Computed values

Hg2 Te3 Zn1 (No. 156), indium dopant on a mercury site (site 1 of 2), substituted fraction x = 1/8 by r2SCAN meta-GGA -> energy of substitution 0.03 eV